Computed values

compound	space group	case	functional	remark	isotropic ²⁹Si hyperfine parameter A_iso [MHz]	²⁹Si dipolar hyperfine coupling T (A∥ = a_iso + 2T) [MHz]
alpha-quartz SiO2	P3221	vacancy of Si next to interstitial H, charge 0, spin 1/2, about C1 symmetry, nucleus: Si with 4 O at 1.59 to 1.71 Å, 2.46 Å from the atom with the most spin	DD-PBE0 on HSE06 geometries	the isotropic part lacks core polarization	9.60	0.58
Si-I	-	interstitial carbon (C_{i}), charge -1, spin 1/2, about Cs symmetry, nucleus: Si with 4 Si at 2.37 to 2.44 Å, 3.36 Å from the atom with the most spin	r²SCAN on HSE06 geometries	the isotropic part lacks core polarization	-61.4	2.89
4H-SiC	-	interstitial titanium (Ti_{i}), 4H polytype, charge +2, spin 1, about C3v symmetry, nucleus: Si with 4 C at 1.88 Å, 3.95 Å from the atom with the most spin, mean of 3 alike	r²SCAN on HSE06 geometries	the isotropic part lacks core polarization	4.61	0.19
β-Si3N4	-	tantalum on the silicon site (Ta_{Si}), charge 0, spin 1/2, about Cs symmetry, nucleus: Si with 4 N at 1.70 to 1.73 Å, 3.2 Å from the atom with the most spin	hybrid DFT (HSE06)	the isotropic part lacks core polarization	-29.3	-1.98
zinc-blende Si0.5Ge0.5	-	interstitial fluorine paired with a germanium vacancy (F_{i}–V_{Ge}), an ordered alloy, charge -1, spin 1, about Cs symmetry, nucleus: Si with 1 F at 1.63 Å and 3 Si at 2.34 Å, part of the defect, 4.12 Å from the atom with the most spin	DD-PBE0 on HSE06 geometries	the isotropic part lacks core polarization	-0.55	0.25
hafnon (HfSiO4)	-	silicon-on-hafnium antisite defect (Si_{Hf}), charge +2, spin 1, about C1 symmetry, nucleus: Si with 4 O at 1.57 to 1.67 Å, 3.29 Å from the atom with the most spin	PBEsol on HSE06 geometries	a lower, rearranged state exists; the isotropic part lacks core polarization	13.2	0.31